According to BLYP, a 2D sheet of ReS₄V (-1% biaxial strain in its plane) has a conduction band minimum below the vacuum level of 4.15 eV.

According to r2SCAN, a sheet of BiSb3Se3Te3 (+1% uniaxial strain in its plane, at right angles to a shortest lattice vector) (remark: doubtful) has a conduction band minimum below the vacuum level of 4.64 eV.